First-principles data

| compound | symmetry | method | result | experiment |
|---|---|---|---|---|
| monoclinic AsGeW | C2/m | DFT-PBEsol | density 11.07 g/cm³; energy above competing phases -8 meV/atom; states at Fermi level 0.13 per eV per atom | - |
| hexagonal Al2CoHf6 | P-62m | DFT-r2SCAN | density 11.27 g/cm³; energy above competing phases -9 meV/atom; cohesive energy 5.90 eV/atom; states at Fermi level 1.02 per eV per atom | - |
| CaFeO6Si2 hedenbergite | - | r2SCAN+U | density 3.64 g/cm³; energy above competing phases -8 meV/atom | density 3.657 g/cm³ (hedenbergite, single crystal, 298 K) |
| orthorhombic Mn2O8V3 | Pca21 | r2SCAN+U+rVV10 | density 4.55 g/cm³; energy above competing phases 35 meV/atom | - |
| tetragonal ordered BeSn0.5Ge0.5Sb2 | I-4 | DFT-r2SCAN | density 5.40 g/cm³; energy above competing phases 14 meV/atom; cohesive energy 3.12 eV/atom | - |
| Rh2Cu | P-3m1 | DFT-r2SCAN | density 11.35 g/cm³; energy above competing phases 48 meV/atom; cohesive energy 4.88 eV/atom; states at Fermi level 1.00 per eV per atom | - |
| monoclinic MgP4 | P21/c | DFT-r2SCAN | density 2.50 g/cm³; energy above competing phases -110 meV/atom; cohesive energy 3.46 eV/atom | density 2.56 g/cm³ (CdP4 type, powder, directly measured density) |
| tetragonal HgLiO4V | P-421m | r2SCAN+U | density 5.54 g/cm³; energy above competing phases 2 meV/atom | - |
| Mg14ZnBi | P-6m2 | DFT-r2SCAN | density 2.86 g/cm³; energy above competing phases 56 meV/atom; cohesive energy 1.74 eV/atom; states at Fermi level 0.36 per eV per atom | - |
| orthorhombic LaPd | Cmcm | DFT-r2SCAN | density 7.96 g/cm³; energy above competing phases -62 meV/atom; cohesive energy 4.86 eV/atom; states at Fermi level 0.71 per eV per atom | - |
| beta-MoO4Zn | - | r2SCAN+rVV10 | density 5.78 g/cm³; energy above competing phases -62 meV/atom; cohesive energy 5.19 eV/atom | MoO4Zn (P-1): density 4.34 g/cm³ |
| chlormanganokalite (Cl6K4Mn) | - | DFT-r2SCAN | density 2.29 g/cm³; energy above competing phases -9 meV/atom; cohesive energy 3.39 eV/atom | density 2.31 g/cm³ (chloromanganokalite) |
| tetragonal Al2O6Sr3 | I4/mmm | DFT-r2SCAN | density 4.83 g/cm³; energy above competing phases 43 meV/atom; cohesive energy 5.86 eV/atom | - |
| Ag2MgSiTe4 | I-4 | DFT-r2SCAN | density 5.17 g/cm³; energy above competing phases 6 meV/atom; cohesive energy 2.99 eV/atom | - |
| tetragonal Cu2PSe4 | I-42m | DFT-r2SCAN | density 4.99 g/cm³; energy above competing phases -7 meV/atom; cohesive energy 3.22 eV/atom; states at Fermi level 0.96 per eV per atom | - |
| CuGaSnS4 | I-4 | r2SCAN+rVV10 | density 4.19 g/cm³; energy above competing phases 39 meV/atom; cohesive energy 3.87 eV/atom | - |